{"formula": "bare ruthenium (0001) vs. F- and NH-terminated amorphous Si₃N₄ (4.3 F and 4.3 NH per nm²)", "case": "initial uptake of bis(ethylcyclopentadienyl)ruthenium with no inhibitor, gas-phase precursor at a pressure of 10 Pa", "xc": "transition-state theory on r2SCAN+rVV10 (no better than guessing on published processes)", "remark": "this method missed its lab check on sticking probabilities; first steps on ideal surfaces, not a film's selectivity; one patch of a glass that a learned potential made; the slab has a lower form; this approach missed its lab check on selectivity; uptake on Ru(0001) may be too high", "log10 uptake-rate ratio, Ru(0001) vs. F-terminated Si₃N₄, at 250 °C": 22.0, "log10 uptake-rate ratio, Ru(0001) vs. F-terminated Si₃N₄, at 350 °C": 18.4}